{"formula": "SrZr4(AsO4)6", "sg": "R-3", "xc": "DFT-r2SCAN", "magnetization M [μB/atom]": 0.0}
{"formula": "tetragonal K2TlPb", "sg": "I-42m", "xc": "r2SCAN+rVV10", "magnetization M [μB/atom]": 0.0}
{"formula": "monoclinic ZnGa2P4", "sg": "C2", "xc": "DFT-r2SCAN", "magnetization M [μB/atom]": 0.0}
{"formula": "tetragonal MgThN2", "sg": "I41/amd", "xc": "DFT-r2SCAN", "magnetization M [μB/atom]": 0.0}
{"formula": "orthorhombic Mg6Hg5", "sg": "Ibam", "xc": "DFT-r2SCAN", "magnetization M [μB/atom]": 0.0}
{"formula": "double perovskite Ba2NiWO6", "xc": "r2SCAN+U", "magnetization M [μB/atom]": 0.0}
{"formula": "monoclinic TeI2Br", "sg": "C2/m", "xc": "optB86b-vdW", "magnetization M [μB/atom]": 0.0}
{"formula": "rhombohedral NaAgPb2Cl6", "sg": "R3", "xc": "r2SCAN+rVV10", "magnetization M [μB/atom]": 0.0}
{"formula": "monoclinic Sc2Zr2MoTc7", "sg": "Cm", "xc": "DFT-r2SCAN", "magnetization M [μB/atom]": 0.0}
{"formula": "tetragonal LaPbSn2", "sg": "P4/mmm", "xc": "DFT-r2SCAN", "magnetization M [μB/atom]": 0.0}
{"formula": "trigonal Ti2W", "sg": "P-3m1", "xc": "DFT-r2SCAN", "magnetization M [μB/atom]": 0.0}
{"formula": "orthorhombic Sr4Zr3(CN2)10", "sg": "P2221", "xc": "DFT-r2SCAN", "magnetization M [μB/atom]": 0.0}
{"formula": "monoclinic Li5AlS4", "sg": "P21/m", "xc": "DFT-HSE06", "magnetization M [μB/atom]": 0.0}
{"formula": "monoclinic Na7(HPO4)2(PO4)", "sg": "Pc", "xc": "DFT-r2SCAN", "magnetization M [μB/atom]": 0.0}
{"formula": "orthorhombic LiZr2Pt3As3", "sg": "Imm2", "xc": "r2SCAN+rVV10", "magnetization M [μB/atom]": 0.0}
{"formula": "GaBr2", "sg": "Pnna", "xc": "r2SCAN+rVV10", "magnetization M [μB/atom]": 0.0}